Formula; Space group; Theory; Result
Er6MnTe2; P-62m, no. 189; r2SCAN+rVV10; "net moment without 4f moments 0.92 μB per formula unit; magnetisation without 4f moments 0.046 T; spin polarisation at Fermi level percent without 4f moments 18"
Sc6Os7Al16; Fm-3m, no. 225; r²SCAN; "mean Bader basin volume (Sc) 12.5 Å³; mean Bader basin volume (Os) 39.2 Å³; mean Bader basin volume (Al) 7.5 Å³"
Mg6NiAg5; Immm, no. 71; r²SCAN; "interband ε2 (0.5 eV) 49; interband ε2 (0.75 eV) 27; interband ε2 (1 eV) 13; interband ε2 (1.25 eV) 11; interband ε2 (1.5 eV) 14; interband ε2 (2 eV) 17"
La4IrPt3; Pmm2; r²SCAN; volume 25 Å³/atom
Rh5Zn4Sn; P4/mmm, no. 123; r²SCAN; computed band gap 0.0 eV
C14H11ClN2OS; P-1; r2SCAN+rVV10; "energy above hull 236 meV/atom; cohesive energy 5.11 eV/atom; density 1.54 g/cm³"
YRuIn4; Pmma, no. 51; r²SCAN; formation energy -0.4 eV/atom
ZrTi2Mn; Immm, no. 71; r²SCAN; "colour CIELAB (L*) 81; colour CIELAB (a*) 0.00; colour CIELAB (b*) 0.00; colour CIELAB (C*) 0.00"